compound & case & theory & remark & total energy difference with respect to the polar Pca2_1 polymorph [meV per formula unit] \\
\hline
antipolar orthorhombic ZrO2 (Pbca) with 3.12 cat.% Gd, 3.12 cat.% Sc and charge-compensating oxygen vacancies (1.56% of O sites) & zero stress, one Zr30GdScO63 special quasirandom structure (SQS) & r2SCAN+rVV10 & not checked against measurements & -10.3 \\